rev-vdW-DF2 gives SiCl4 on Ni/Si-terminated NiSi(111) with 6.9 preadsorbed Cl atoms/nm² (1.16 nm² cell) a total net Bader charge summed over the adsorbate atoms of 0.00 e, an adsorbate-induced work function change of -0.04 eV and a highest adsorbate normal-mode frequency (harmonic approximation) of 591 1/cm. r2SCAN+rVV10 predicts that NH2 adsorbed on OH/H2O-terminated AlN(0001), 3 OH and 1 H2O per 4 top Al atoms (coverage 1.00 per nm², intact) (remark: the slab has an unscreened polarization field; the surface is metastable, as it has a lower form) has a q_ads (Bader, net) of 0.04 e, an E_vac(after adsorption) − E_vac(before adsorption) of -0.37 eV and an adsorbate spin magnetic moment from Hirshfeld partitioning (absolute value) of 0.90 μ_B. rev-vdW-DF2 predicts that N(CH3)2-precovered (3.9 nm⁻²), Si-terminated NbSi2(10-12) with adsorbed Si2H6 (1.53 nm² cell) (remark: the layer rearranges into a higher form than its reference, and a lower one may exist; an adsorbed state may be short-lived) has a total net Bader charge summed over the adsorbate atoms of -0.62 e, an adsorbate-induced work function change of 0.27 eV and a highest adsorbate normal-mode frequency (harmonic approximation) of 2158 1/cm. rev-vdW-DF2 gives (CH3)2NNH2 on Br-precovered Mo(110) (5.3 Br/nm²) (1.12 nm² cell) a total net Bader charge summed over the adsorbate atoms of 0.07 e, an adsorbate-induced work function change of -0.67 eV and a highest adsorbate normal-mode frequency (harmonic approximation) of 3327 1/cm. r2SCAN+rVV10 predicts that Ti(NMe2)4 adsorbed on GaN(0001), with OH on three in four of the top Ga atoms and H2O on the rest (coverage 0.95 per nm², intact) (remark: the slab has an unscreened polarization field; the surface is metastable, as it has a lower form; at best metastable, as a reacted form is lower in r2SCAN+rVV10) has a q_ads (Bader, net) of 0.04 e and an E_vac(after adsorption) − E_vac(before adsorption) of -0.23 eV. rev-vdW-DF2 predicts that H_ad on the Si-terminated Mo3Si(110) slab already carrying 17.7 F adatoms per nm² (1.35 nm² cell) (remark: the surface itself rearranges) has a total net Bader charge summed over the adsorbate atoms of -0.40 e, an adsorbate-induced work function change of -0.04 eV and a highest adsorbate normal-mode frequency (harmonic approximation) of 1550 1/cm. rev-vdW-DF2 gives CH3CHI adsorbed on Ru(0001) precovered with 2.0 CH2CHCHCH2 per nm² (1.02 nm² cell) (remark: an adsorbed state may be short-lived) a total net Bader charge summed over the adsorbate atoms of -0.13 e, an adsorbate-induced work function change of 0.08 eV and a highest adsorbate normal-mode frequency (harmonic approximation) of 3028 1/cm. rev-vdW-DF2 predicts that N2H4 on Ir(111) + 2.5 Me-amd/nm² precoverage (1.61 nm² cell, Me-amd: N,N'-dimethylacetamidinate) has a total net Bader charge summed over the adsorbate atoms of 0.17 e, an adsorbate-induced work function change of -0.07 eV and a highest adsorbate normal-mode frequency (harmonic approximation) of 3317 1/cm. rev-vdW-DF2 gives Al(CH2CHCH2)Cl adsorbed on Al-terminated NiAl(100) a total net Bader charge summed over the adsorbate atoms of -1.96 e, a change in work function due to adsorption of one adsorbate per 1.0 nm² of 0.59 eV and a highest adsorbate normal-mode frequency (harmonic approximation) of 2948 1/cm. rev-vdW-DF2 gives Ni(CO)4(ads) on NiSi2(111) with Si termination and a precoverage of 15.6 Si/nm² (1.15 nm² cell) a total net Bader charge summed over the adsorbate atoms of -0.06 e, an adsorbate-induced work function change of -0.12 eV and a highest adsorbate normal-mode frequency (harmonic approximation) of 2097 1/cm. rev-vdW-DF2 predicts that Rh(C2H4)2Cp adsorbed on Rh(211) precovered with 7.3 CO per nm² (1.78 nm² cell) has a total net Bader charge summed over the adsorbate atoms of 0.30 e, an adsorbate-induced work function change of -0.91 eV and a highest adsorbate normal-mode frequency (harmonic approximation) of 3148 1/cm. r2SCAN+rVV10 predicts that Ti(OiPr)4 adsorbed on bare MgO(100) (coverage 0.57 per nm², intact) has a q_ads (Bader, net) of -0.50 e and an E_vac(after adsorption) − E_vac(before adsorption) of -0.20 eV. rev-vdW-DF2 predicts that Ni(CH2CHCH2)2 on the Ni-terminated (100) surface of δ-Ni2Si (axes b < a < c) bearing 6.7 CH3 species per nm² (1.05 nm² cell) has a total net Bader charge summed over the adsorbate atoms of 0.00 e, an adsorbate-induced work function change of -0.18 eV and a highest adsorbate normal-mode frequency (harmonic approximation) of 3110 1/cm. rev-vdW-DF2 gives Si2Cl6_ad on the CoSi(100) facet terminated by both Co and Si and already bearing CH2CHCH2 at a surface density of 2.6 nm⁻² (1.17 nm² cell) (remark: it may split as it lands) a total net Bader charge summed over the adsorbate atoms of -0.70 e, an adsorbate-induced work function change of 0.91 eV and a highest adsorbate normal-mode frequency (harmonic approximation) of 550 1/cm. rev-vdW-DF2 predicts that CH3C(CH)NCCHN on Co/Si-terminated CoSi2(110) has a total net Bader charge summed over the adsorbate atoms of -2.57 e, a change in work function due to adsorption of one adsorbate per 1.21 nm² of -0.28 eV and a highest adsorbate normal-mode frequency (harmonic approximation) of 3048 1/cm. r2SCAN+rVV10 gives ZrCl4 adsorbed on bare Ni(100) (coverage 1.04 per nm², intact) a q_ads (Bader, net) of -0.66 e, a work function shift upon adsorption of -0.59 eV and an adsorbate spin magnetic moment from Hirshfeld partitioning (absolute value) of 0.03 μ_B. rev-vdW-DF2 predicts that cyclo[CH2CH2CH2CH2CH]* on Al/Ru-terminated RuAl(110) has a total net Bader charge summed over the adsorbate atoms of -0.28 e, a change in work function due to adsorption of one adsorbate per 1.01 nm² of -0.86 eV and a highest adsorbate normal-mode frequency (harmonic approximation) of 3002 1/cm. rev-vdW-DF2 gives atomic Ta adsorbed on Al-terminated Al3Ta(110) precovered with 6.5 Al per nm² (1.4 nm² cell) (remark: an adsorbed state may be short-lived) a total net Bader charge summed over the adsorbate atoms of -0.37 e, an adsorbate-induced work function change of -0.11 eV and a highest adsorbate normal-mode frequency (harmonic approximation) of 151 1/cm. r2SCAN+rVV10 gives Ti(OiPr)4 adsorbed on Ge(100)-(2×1), with one OH and one H on each dimer, and every OH on the same side of the row (coverage 0.39 per nm², intact) (remark: at best metastable, as a reacted form is lower in r2SCAN+rVV10) a q_ads (Bader, net) of -0.01 e and an E_vac(after adsorption) − E_vac(before adsorption) of -0.14 eV. r2SCAN+rVV10 predicts that XeF2 adsorbed on amorphous HfO2 with 6.7 F per nm² (coverage 0.84 per nm², intact) (remark: one small patch, and a learned potential made the glass; the surface is metastable, as it has a lower form; at best metastable, as a reacted form is lower in r2SCAN+rVV10) has a q_ads (Bader, net) of 0.07 e and an E_vac(after adsorption) − E_vac(before adsorption) of -0.63 eV. r2SCAN+rVV10 gives CoCp2 adsorbed on bare Cu(100) (coverage 0.99 per nm², intact) a q_ads (Bader, net) of 0.15 e, a work function shift upon adsorption of -1.49 eV and an adsorbate spin magnetic moment from Hirshfeld partitioning (absolute value) of 0.69 μ_B. r2SCAN+rVV10 predicts that SiH3(NEt2) adsorbed on bare monoclinic ZrO2(-111) (coverage 0.75 per nm², intact) has a q_ads (Bader, net) of 0.20 e and an E_vac(after adsorption) − E_vac(before adsorption) of -0.25 eV. rev-vdW-DF2 predicts that ZrF on aluminum-terminated D0₂₃-structured ZrAl3(110) has a total net Bader charge summed over the adsorbate atoms of 0.61 e, a change in work function due to adsorption of one adsorbate per 1.47 nm² of 0.44 eV and a highest adsorbate normal-mode frequency (harmonic approximation) of 603 1/cm. r2SCAN+rVV10 predicts that Cl2 on a fluorinated bixbyite Y2O3(111) slab with 3.1 F in bridging sites per nm² (coverage 0.52 per nm², intact) (remark: partly dissociated, with a bond stretched by over 18%; at best metastable, as a reacted form is lower in r2SCAN+rVV10) has a q_ads (Bader, net) of -0.49 e and an E_vac(after adsorption) − E_vac(before adsorption) of 0.42 eV. rev-vdW-DF2 gives SiH3SiH2SiH2 on Si-terminated C54 TiSi2(111) with preadsorbed CH3 (10.3 nm⁻²) (1.36 nm² cell) (remark: the surface itself rearranges; the layer rearranges into a higher form than its reference, and a lower one may exist; the layer has a lower arrangement that the search missed; may include a further rebuilding of the surface) a total net Bader charge summed over the adsorbate atoms of -0.18 e, an adsorbate-induced work function change of 0.39 eV and a highest adsorbate normal-mode frequency (harmonic approximation) of 2154 1/cm.